First-principles data

When the reaction O-[C2H6ClSi]* + Hf(NMe2)4 → O-Hf(NMe2)3* + [C2H6ClSi]NMe2 (Hf(NMe2)4 = tetrakis(dimethylamido)hafnium) at a full inhibitor layer of dichlorodimethylsilane (bound by SiMe2Cl2 + H* → SiC2H6Cl* + HCl; 2.8 per nm²), less one molecule per cell, on amorphous SiO2 with 4.1 OH/nm² (1.45 nm² cell, gas at 10 Pa) is calculated with transition-state theory on HSE06-D3(BJ)//r2SCAN+rVV10 (remark: not checked against measurements; from a constrained structure, not a true saddle; one patch of a glass that a learned potential made; the slab has a lower form; the true top may be higher; with estimated vibrations), the decadic logarithm of the rate coefficient in s⁻¹ for reaction out of the adsorbed state at 250 °C is 0.5.